DFT results

Task: estimate the DFT-r2SCAN result for FeIr (#221).
Answer: crystal density 15.41 g cm⁻³, formation energy with respect to competing phases -58 meV per atom, cohesive energy E_c 6.09 eV per atom and electronic density of states at the Fermi level N(E_F) 0.24 per eV per atom

Task: estimate the DFT-PBE result for YCdSn2 (P4/mmm).
Answer: crystal density 7.23 g cm⁻³, formation energy with respect to competing phases 13 meV per atom, cohesive energy E_c 3.27 eV per atom and electronic density of states at the Fermi level N(E_F) 0.47 per eV per atom